Computed values

IrCs2FCl5 in I4mm, (100) slab, film thickness 3.6 Å by r²SCAN → IP 5.90 eV